Calculated properties

At the r2SCAN meta-GGA level, MnPdPtZn in I-4m2 shows a mean Bader charge on manganese atoms of 0.97 e, a mean Bader charge on palladium atoms of -0.46 e, a mean Bader charge on platinum atoms of -1.00 e and a mean Bader charge on zinc atoms of 0.49 e.
At the r2SCAN meta-GGA level, CuAl7 in Fm-3m shows a mean Bader charge on copper atoms of -0.86 e and a mean Bader charge on aluminum atoms of 0.12 e.